Simulation summary

Q: What does DFT-r2SCAN give for an O atom (bonded to 2 In and 2 Zn; 2.81 Å from the defect) at interstitial H (charge +1; as a hydroxyl; nearest metals In at 2.5 Å, In at 2.6 Å, Zn at 2.7 Å, In at 2.8 Å and Zn at 2.8 Å) in amorphous In-Ga-Zn oxide (In:Ga:Zn = 1:1:2) (remark: such values missed their lab check; a learned potential made the glass)?
A: The oxygen-17 quadrupolar coupling C_Q is -3.06 MHz and the η (EFG) is 0.82.

Q: What does ωB97M-V//PBE0-D3(BJ) give for the gas-phase reaction SeH(hmds) → SeH + hmds (hmds: bis(trimethylsilyl)amido) (remark: not checked against measurements)?
A: The bond dissociation enthalpy at 298 K is 248.9 kJ mol⁻¹, the ΔG_rxn at 298 K and 1 bar is 198 kJ mol⁻¹, the ΔG_rxn at 500 K and 1 bar is 163 kJ mol⁻¹ and the ΔG_rxn at 700 K and 1 bar is 129 kJ mol⁻¹.

Task: estimate the LAK on r2SCAN geometries result for an In atom (neighbours O at 2.13, 2.29, 2.31 and 2.32 Å; nearest metal Ga at 3.14 Å; 1.23 Å from the defect) with the most spin in its sphere at an O vacancy (charge +1; the missing O was bonded to 1 In and 2 Ga; nearest metals In at 1.2 Å, Ga at 2.6 Å, Ga at 3.1 Å, Ga at 3.3 Å and Zn at 3.4 Å) in amorphous 1:4:1 indium-gallium-zinc oxide (remark: not checked against measurements; a learned potential made the glass; the isotropic part lacks core polarization; this form is never the stable one in HSE06).
Answer: isotropic hyperfine constant A_iso of ¹¹⁵In 8488 MHz, ¹¹⁵In hyperfine coupling tensor principal component (smallest in magnitude) 8398 MHz, ¹¹⁵In hyperfine coupling tensor principal component (intermediate in magnitude) 8408 MHz and largest-magnitude principal value of the ¹¹⁵In hyperfine tensor 8657 MHz

Q: What does DFT-r2SCAN give for H_{i} diffusion in Ru (space group P63/mmc, No. 194) (at the highest-energy saddle point for 3D diffusion, H coordinated by 3 Ru)?
A: The vibrational quantum of H for the lower of two modes orthogonal to the reaction coordinate (rigid host) is 225 meV and the higher H vibrational frequency ħω normal to the jump path in a rigid host lattice is 232 meV.

Task: estimate the DFT-r2SCAN result for Pca2₁ ZrO2 with 6.25% Lu on cation sites, compensated by vacancies on 1.56% of O sites (fully relaxed Zr30Lu2O63 supercell, one special quasi-random structure) (remark: not checked against measurements).
Answer: tr(ε∞)/3 4.95

Q: What does r2SCAN+rVV10//rev-vdW-DF2 give for TiBr4 adsorbed on the Si-terminated C54-TiSi2(111) surface precovered with 8.8 Si atoms/nm² (simulation cell of 1.36 nm² in the surface plane) (remark: the same calculation in rev-vdW-DF2 missed its lab check on clean surfaces)?
A: The binding energy to the surface (negative if bound) is -0.68 eV.

Q: What does transition-state theory on ωB97M-V//r2SCAN+rVV10 give for the reaction N-H* + MoO2Cl2 → N-MoO2Cl* + HCl at a full inhibitor layer of CF3COOH (bound by CF3COOH + NH2* → C2O2F3* + NH3; 3.4 per nm²) on a-Si3N4 with 4.3 NH2/nm² and 4.3 NH/nm² (1.16 nm² surface unit cell, gas-phase pressure of 10 Pa) (remark: not checked against measurements; its edge-sharing tetrahedra may be unusually reactive; one patch of a glass that a learned potential made; the slab has a lower form; with estimated vibrations)?
A: The Arrhenius activation energy of the reaction from the adsorbed state at 400 °C is 1.43 eV, the base-10 logarithm of the unimolecular rate constant from the adsorbed state in s⁻¹ at 400 °C is 2.5, the log10(k_rev/s⁻¹) at 400 °C is 10.3 and the lg of the reactive collision probability at the surface at 400 °C is -9.2.

Task: estimate the r2SCAN+rVV10//rev-vdW-DF2 result for MoOCl4 on Mo(110) (remark: the same calculation in rev-vdW-DF2 missed its lab check on binding energies; some starts fell apart, so it may be short-lived).
Answer: harmonic Gibbs free energy of adsorption at 10 Pa and 200 °C -5.44 eV, harmonic Gibbs free energy of adsorption at 10 Pa and 300 °C -5.17 eV and harmonic Gibbs free energy of adsorption at 10 Pa and 400 °C -4.90 eV

Q: What does scalar-relativistic Hartree-Fock give for an isolated pair of neutral He and Tl atoms (lowest electronic state found, relative to the separate atoms) (remark: not checked against measurements; lacks spin-orbit coupling, which matters here)?
A: The two-body interaction energy at 1.2 Å separation is 12.85 eV, the two-body interaction energy at 1.3 Å separation is 8.862 eV, the two-body interaction energy at 1.4 Å separation is 6.200 eV, the two-body interaction energy at 1.5 Å separation is 4.395 eV, the two-body interaction energy at 1.6 Å separation is 3.151 eV and the two-body interaction energy at 1.8 Å separation is 1.660 eV.

Q: What does DFT-HSE06 give for a Bi_{Te} center in 2H-MoTe2 (remark: spin-orbit coupling matters here, and is left out; may be too deep; not checked against measurements)?
A: The (0/−1) CTL above the VBM is 0.17 eV and the (0/−1) CTL below the CBM is 1.04 eV.

Task: estimate the scalar-relativistic MP2 result for the nitrogen–magnesium neutral-atom pair in isolation (lowest-lying state found, measured from the free-atom dissociation limit) (remark: not checked against measurements; less sure, as one determinant describes the pair poorly).
Answer: two-body interaction energy at 1.3 Å separation 7.380 eV

Task: estimate the DFT-PBEsol result for the band of the Al-O stretch of OH bonded to two Al (mixed with the motion of the slab's own bonds; one mode per cell) at the reacting site after the step O-H* + SiMe3Cl → O-SiMe3* + HCl on hydroxylated α-Al2O3(0001), with 15.3 bridging OH per nm² (1.4 nm² cell) (remark: the product may have lower forms).
Answer: ⟨d⟩ of the stretching bonds 1.815 Å

Q: What does ωB97M-V//r2SCAN+rVV10 give for O2 adsorbed on the clean m-HfO2(-111) surface (not dissociated, surface concentration 0.76E14 cm-2) (remark: not checked against measurements)?
A: The ΔE_ads (negative means binding) is -0.26 eV.

Q: What does LAK ΔSCF on r2SCAN geometries give for a Zn atom (neighbours O at 1.96 and 1.96 Å; H at 1.62 and 1.72 Å; nearest metal Zn at 2.75 Å; 1.62 Å from the defect) at an O vacancy holding two H (charge 0; as two H on metals; the missing O was bonded to 4 Zn; nearest metals Zn at 1.7 Å, Zn at 1.8 Å, Zn at 2.8 Å, Zn at 2.9 Å and Zn at 3.7 Å) in amorphous Ga-Zn oxide (Ga:Zn = 1:5) (remark: not checked against measurements; a learned potential made the glass)?
A: The Zn 2p XPS binding energy shift vs. the mean over Zn atoms in the defect-free film is 0.56 eV.

Q: What does HSE06 on r2SCAN+rVV10 geometries give for a freestanding (110)-oriented tetragonal Hf0.5Zr0.5O2 (P42/nmc) thin film with a thickness of 6 cation layers (indexed on a 3.6 × 3.6 × 5.2 Å cell, Hf and Zr in alternate planes, at +3% biaxial strain, bare, held to its symmetry) (remark: not checked against measurements; keeps its phase only while its symmetry is held; the k-mesh can miss a band edge)?
A: The E_vac − E_VBM averaged over both surfaces is 7.74 eV, the electron affinity E_vac − EC (avg. of both sides) is 3.14 eV and the calculated band-gap energy (counting any surface states) is 4.61 eV.

Q: What does scalar-relativistic PBE0 give for an isolated pair of neutral Mg and Y atoms (lowest electronic state found, spin-unrestricted) (remark: unlike r2SCAN's)?
A: The 2M_S at R = 1.5 Å is 1, the 2M_S at R = 1.6 Å is 1, the 2M_S at R = 1.8 Å is 3, the 2M_S at R = 2 Å is 3 and the 2M_S at R = 2.2 Å is 3.

Task: estimate the a collision-limit estimate on PBE0-D3(BJ) result for the gas-phase reaction Ti(NMe2)(OH)3 → Ti(OH)3 + NMe2 (remark: not checked against measurements).
Answer: upper-bound log10 k(p→∞) at 200 °C, with k in s⁻¹ -12.0, upper-bound log10 k(p→∞) at 300 °C, with k in s⁻¹ -6.6 and upper-bound log10 k(p→∞) at 400 °C, with k in s⁻¹ -2.8

Q: What does DFT-PBEsol give for ZnO (space group P63mc) (wurtzite structure, in shear on (11-20) along [0001], other stresses relaxed)?
A: The true (Cauchy) shear stress when sheared by 1.4% is 0.51 GPa, the true (Cauchy) shear stress when sheared by 3.5% is 1.27 GPa, the true (Cauchy) shear stress when sheared by 7% is 2.54 GPa, the true (Cauchy) shear stress when sheared by 10.5% is 3.80 GPa, the true (Cauchy) shear stress when sheared by 14% is 5.06 GPa and the true (Cauchy) shear stress when sheared by 17.5% is 6.32 GPa.

Task: estimate the DFT-HSE06 result for magnesium- and vanadium-codoped wurtzite AlN, with 33.3% and 16.7% of cation sites occupied, respectively (unstressed single-domain crystal, disorder represented by a single Al24Mg16V8N48 quasirandom cell) (remark: the same calculation in r2SCAN+rVV10 missed its lab check).
Answer: piezoelectric tensor component d31 -5.4 pm/V and piezoelectric tensor component d15 -1.5 pm/V

Q: What does transition-state theory on r2SCAN+rVV10 (no better than guessing on published processes) give for the initial uptake of tetrakis(dimethylamido)hafnium after the inhibitor butylphosphonic acid (100 Pa; a layer with a one-molecule gap in each cell wherever it stays) on bare C54-TiSi2(001) substrate against an amorphous HfO2 substrate with 6.7 × 10¹⁴ OH/cm² (gas-phase precursor at a pressure of 10 Pa) (remark: this method missed its lab check on sticking probabilities; first steps on ideal surfaces, not a film's selectivity; one patch of a glass that a learned potential made; the slab has a lower form; this approach missed its lab check on selectivity; uptake on HfO2 may be too high; uptake on TiSi2(001) is rough)?
A: The log₁₀ of the uptake-rate ratio of TiSi2(001) to HfO2 at 150 °C is -5.2 and the log₁₀ of the uptake-rate ratio of TiSi2(001) to HfO2 at 250 °C is -5.4.

Q: What does r2SCAN+rVV10 give for gadolinium-doped GaN, rocksalt phase, doping level 4.17% of cation sites (fully relaxed Ga46Gd2N48 supercell, one special quasi-random structure)?
A: The Bader charge of Ga (average) is 1.74 e, the Bader charge of Gd (average) is 1.95 e and the Bader charge of N (average) is -1.75 e.

Q: What does DFT-r2SCAN give for YWC2 (space group Pnma) (r2SCAN structure, axes b < a < c)?
A: The product of bulk resistivity and electron mean free path for current along a, with constant mean free path is 34.2 ×10⁻¹⁶ Ω m², the ρ₀λ product along b (constant mean free path approximation) is 17.1 ×10⁻¹⁶ Ω m², the ρ₀λ product along c (constant mean free path approximation) is 19.8 ×10⁻¹⁶ Ω m² and the ρ0λ from the directionally averaged conductivity in the constant-mean-free-path approximation is 21.7 ×10⁻¹⁶ Ω m².

Task: estimate the r2SCAN on r2SCAN+rVV10 geometries result for an isolated slab with 6 metal-atom layers built from bulk ferroelectric Pca21 ZrO2 in the (100) orientation (polar axis c, 1×2 cell, bare, doped with 2 N for O and 1 O vacancy per 51 Å² cell, dopants in the outermost cation layer) (remark: not checked against measurements; the doped film is only metastable).
Answer: energy to dissolve nitrogen, consuming NH3 and producing H2O 2.955 eV per N and ΔE_vac(doped) − ΔE_vac(undoped) with ΔE_vac taken as dopant-side face minus far face -0.59 eV

Task: estimate the rev-vdW-DF2 result for the reaction WOCl4* + H* → WOCl3* + HCl* on the W(110) surface (remark: this method missed its lab check; the barrier may be far too high, as the path may not begin at the reactant's lowest pose; only an estimate, as no saddle converged).
Answer: reaction barrier referenced to the separately adsorbed reactants 2.07 eV